CuO$_{4}$Sr [P$\bar{1}$] by HLE16 => calculated E$_{g}$ 0.81 eV
Cu$_{2}$MoO$_{5}$ [C2/m] by PBEsol => mean density of states in a window of roughly ±0.4 eV centred on E$_{F}$ 0.335 states/eV per atom, DOS spin polarization near E$_{F}$ -18.76 %, maximum local spin moment 0.401 μB
FrLiZnSe2 [I-4m2] by r²SCAN => atomic volume 26.7 Å³ per atom
CoIn [P6/mmm], (10$\bar{1}$1) face, t$_{film}$ = 10.4 Å by PBEsol => E$_{surf}$ 1.46 J/m^2
HNSr [Cmcm], substitutional sulfur on the nitrogen site, substituted fraction x = 1/16 by HSE12 => calculated largest energy gap near the Fermi level 1.991 eV, calculated HOMO-LUMO gap 1.991 eV, total spin moment per cell 1 μB, maximum local spin moment 0.321 μB
In$_{3}$MoZr$_{4}$ [P4/mmm], substitutional hafnium on the zirconium site (13-fold site), substituted fraction x = 1/16 by r²SCAN => mean density of states in a window of roughly ±0.4 eV centred on E$_{F}$ 0.603 states/eV per atom
NbO$_{4}$V [I4$_{1}$/a], (001) face, t$_{film}$ = 12.6 Å by WC => work function φ 4.57 eV
Au$_{2}$BaSi [I4$_{1}$/amd] by MS-B86bl => calculated E$_{g}$ 0.00 eV
Ag$_{2}$BiCs$_{4}$P [Amm2], neutral bismuth interstitial, 32-atom supercell, referenced to the pure elements by r2SCAN+D4+SOC (remark: doubtful: it includes the strain energy of another functional's geometry) => defect formation enthalpy ΔH$_{f}$ 0.92 eV
GeSi3C3Sn [P3m1], P substituting for Si (site 2 of 6), 16.7% P by r²SCAN => mean density of states in a window of roughly ±0.4 eV centred on E$_{F}$ 0.133 states/eV per atom
Al$_{3}$PdSi$_{2}$Y$_{3}$, slab cut parallel to the (10$\bar{1}$0) plane, ~12 Å thick, indexed on the ordered crystal's axes, outermost Y replaced by Lu by r²SCAN => work function φ 3.18 eV
YHf2Zr3N6 [P-1], neutral Zr-on-Hf antisite, 36-atom cell, from the pure elements by PBEsol => defect formation enthalpy ΔH$_{f}$ -0.11 eV
CaCl$_{2}$I$_{2}$Rb$_{2}$ [I4/mmm], (100) face, t$_{film}$ = 5.3 Å by HSE06 => calculated direct gap E$_{g}$,dir 4.960 eV
Ga8P3As2Sb3 [P3m1], Ge substituting for Ga (next to 1 P and 3 Sb), 1 in 24 by HSE06 => energy of substitution 1.31 eV
ThCo9Si2 [I41/amd], Al substituting for Co (10-fold site), 1 in 18 by PBEsol => mean density of states in a window of roughly ±0.4 eV centred on E$_{F}$ 1.217 states/eV per atom, DOS spin polarization near E$_{F}$ -32.40 %, total spin moment per cell 12.14 μB, maximum local spin moment 0.966 μB
Mo$_{2}$Ta$_{3}$ [I4/mmm] by PBEsol => K$_{0}$ 237 GPa
Ag$_{2}$AlTi [P4/mmm], (110) face, t$_{film}$ = 6.3 Å by r²SCAN (remark: doubtful) => mean density of states in a window of roughly ±0.2 eV centred on E$_{F}$ 0.534 states/eV per atom
Al$_{2}$InN$_{4}$Sc [C2/m], substitutional cadmium on the aluminum site, substituted fraction x = 1/8 by PBEsol (remark: doubtful) => energy of substitution 5.27 eV
Fe$_{14}$GeZn [Cmmm], neutral iron vacancy (site 6 of 6), 32-atom supercell, referenced to the pure elements by PET-OMat-S (machine-learned potential) => defect formation enthalpy ΔH$_{f}$ 1.62 eV
SrIr2Si2 [P4/nmm] by MACE-MPA-0 (machine-learned potential) => atomic volume 18.1 Å³ per atom
CdHg$_{4}$S$_{2}$Se$_{3}$ [P1] by PBEsol => atomic volume 27.4 Å³ per atom
AlAsGa$_{4}$Sb$_{4}$ [Imm2], neutral gallium vacancy (site 1 of 4), 30-atom supercell by HSE06 => calculated largest energy gap near the Fermi level 0.651 eV, calculated HOMO-LUMO gap 0.000 eV
Ag$_{3}$LaPt$_{2}$ [P6/mmm], neutral lanthanum vacancy, 36-atom supercell by HSE12s => mean density of states in a window of roughly ±0.4 eV centred on E$_{F}$ 0.274 states/eV per atom
AlN$_{6}$Sc$_{4}$Y [P2/m], neutral antisite aluminum on the scandium sublattice (site 2 of 2), 24-atom supercell by HSE06 => calculated largest energy gap near the Fermi level 1.599 eV, calculated HOMO-LUMO gap 1.599 eV
Pb$_{2}$Pd, slab cut parallel to the (100) plane, thickness ~14 Å, In replacing the outermost Pb atoms by PBEsol => work function φ 4.03 eV
Pb$_{8}$S$_{3}$SeTe$_{4}$ [R$\bar{3}$m], neutral tellurium vacancy (site 2 of 2), 32-atom supercell, referenced to the pure elements by PBEsol => defect formation enthalpy ΔH$_{f}$ 2.14 eV
Mg$_{2}$SSe [Pmmn], (010) face, t$_{film}$ = 16.0 Å by SCAN => calculated E$_{g}$ 2.55 eV
Ge$_{6}$Y$_{5}$ [Cmmm], substitutional gallium on the germanium site (9-fold site), 8.33% Ga substitution by PBEsol => mean density of states in a window of roughly ±0.4 eV centred on E$_{F}$ 0.457 states/eV per atom
CoIr$_{2}$Pt [R3m], (11$\bar{2}$0) face, t$_{film}$ = 6.7 Å by PBEsol => net spin moment 0.53 μB/atom
Ce2SeF4 [R-3m] by HSE06 => net spin moment 0.29 μB/atom
AlCoTiV, slab cut parallel to the (110) plane, ~8 Å thick by r²SCAN => maximum local spin moment 2.319 μB
FePd3 [R-3m], (11-20) surface, 8.2 Å film by LDA => net spin moment 0.98 μB/atom